Computed values

rev-vdW-DF2 predicts that SiH3SiH2 adsorbed on Ru/Si-terminated CsCl-type RuSi(110) precovered with 13.4 O per nm² (0.97 nm² cell) (remark: the surface itself rearranges; the layer rearranges into a higher form than its reference, and a lower one may exist; the layer has a lower arrangement that the search missed; may include a further rebuilding of the surface) has a nearest-neighbour Si_ads–Ru_surf distance of 2.56 Å, a d_min(Si_ads-Si_surf) of 2.84 Å, a d_max(Si-H) within the adsorbate of 1.51 Å and a Si–Si bond distance in the adsorbate of 2.36 Å.